Simulation summary

When an ordered substitutional alloy with Sn occupying 1/16 of the Si sites in Si [Fd-3m] (modeled as electrically neutral Si<sub>15</sub>Sn in a F-43m cell) is calculated with RPBE, the average lattice constant a (per host unit cell) is 5.573 angstrom.

When an ordered substitutional alloy with Fe occupying 1/8 of the Ga sites in Ga1 N1 [P6<sub>3</sub>mc] (wurtzite phase, neutral Ga<sub>7</sub>FeN<sub>8</sub> cell with P3m1 symmetry) is calculated with r2SCAN meta-GGA, the average lattice constant a (per host unit cell) is 3.193 angstrom, the mean c lattice constant per host cell is 5.196 angstrom, the μ(Fe) is 3.90 μ_B and the volume change per Fe atom relative to the pure host is 0.8 Å3.